DFT results

crystal & symmetry & system & method & result \\
\hline
Sc3O & #193 & (0001) face, outermost layer half a plane of O, subsurface 3 Sc & r2SCAN & vertical relaxation of surface oxygen (negative towards the centre of the slab) -0.15 Å \\
BaFeN2 & #64 & (110) face, outermost layer BaN, subsurface N & r2SCAN & vertical relaxation of surface barium (negative towards the centre of the slab) -0.06 Å; vertical relaxation of surface nitrogen (negative towards the centre of the slab) -0.36 Å \\
C8H8DyNO9 & #2 & (110) face, outermost layer O, subsurface 3 H & r2SCAN+rVV10 & vertical relaxation of surface oxygen (negative towards the centre of the slab) -0.32 Å \\
NdPtGa & #62 & (001) face, outermost layer Nd, subsurface Pt & r2SCAN & vertical relaxation of surface neodymium (negative towards the centre of the slab) -0.12 Å \\
Ag2CuP4O12 & #15 & (001) face, outermost layer Ag (out of AgPO2), subsurface O, O, P, O, PO2 (out of AgPO2), CuO2 and AgPO2 & r2SCAN & vertical relaxation of surface silver (negative towards the centre of the slab) -0.76 Å \\
Bi & C2/m & (110) surface, ending in Bi over Bi & r2SCAN+rVV10 & vertical relaxation of surface bismuth (negative towards the centre of the slab) -0.01 Å \\
VO(AsO4) & Pnma & (001) surface, ending in 2 O (out of VO2) over V (out of VO2), O, As, 4 O, As, O, VO2 and VO2 & r2SCAN & vertical relaxation of surface oxygen (negative towards the centre of the slab) -0.08 Å \\
SiS2 & #14 & (100) face, outermost layer S, subsurface S and Si & r2SCAN+rVV10 & vertical relaxation of surface sulfur (negative towards the centre of the slab) 0.03 Å \\
tetragonal Ni3P & - & (100) face, outermost layer Ni, subsurface P & r2SCAN & vertical relaxation of surface nickel (negative towards the centre of the slab) -0.18 Å \\
SrCo2Ge2 & #139 & (101) face, outermost layer half a plane of Sr, subsurface Co & r2SCAN & vertical relaxation of surface strontium (negative towards the centre of the slab) -0.11 Å \\
SrAgAsO4 & #63 & (112) face, outermost layer O, subsurface O & r2SCAN & vertical relaxation of surface oxygen (negative towards the centre of the slab) -0.74 Å \\
TiRhIrZn & F-43m & (100) surface, ending in half a plane of RhIr over TiZn & r2SCAN & vertical relaxation of surface iridium (negative towards the centre of the slab) -0.24 Å; vertical relaxation of surface rhodium (negative towards the centre of the slab) -0.24 Å \\